Crystal, Symmetry, System, Theory, Remark, Surface energy [J/m²]
(100) ordered RuGe0.5Si0.5 surface, "P2_1, no. 4", d_slab = 14.4 Å, DFT (LDA), doubtful: it includes the strain energy of another functional's geometry, 2.26
SnPbGe2, Pmn21, "(100) surface, 4.4 Å film", rev-vdW-DF2, doubtful: it includes the strain energy of another functional's geometry, 0.59
(11-20) ordered ZnS0.5Se0.5 surface, "P3m1, no. 156", d_slab = 5.9 Å, DFT (LDA), -, 0.55
(001) ReSTe surface, "F-43m, no. 216", d_slab = 15.3 Å, DFT-PBE, -, 0.50
In2SbAs, Cm, "(010) surface, 6.7 Å film", DFT (LDA), doubtful: it includes the strain energy of another functional's geometry, 0.63
SrCl2, Pnnm, "(010) surface, 10.0 Å film", r2SCAN+D3(BJ), doubtful: it includes the strain energy of another functional's geometry, 0.37
(11-20) Pb3S2Se surface, "P-3m1, no. 164", d_slab = 8.4 Å, DFT-PBE, doubtful: it includes the strain energy of another functional's geometry, 0.26
(001) rutile MoO2 surface, "P4_2/mnm, no. 136", d_slab = 8.0 Å, DFT-PBEsol, doubtful: it includes the strain energy of another functional's geometry, 1.12
(110) fcc Ca surface, "Fm-3m, no. 225", d_slab = 13.5 Å, PET-OMAD-S (machine-learned potential), -, 0.50
(100) HfO2 surface, "Pca2_1, no. 29", d_slab = 10.4 Å, revPBE, doubtful: it includes the strain energy of another functional's geometry, 1.32
beta-Ge3N4, P63/m, "(0001) surface, 6.2 Å film", PET-OMAD-S+D3(BJ) (machine-learned potential), -, 2.34
NbMnB2, Amm2, "(010) surface, 6.4 Å film", DFT-PBE, -, 3.14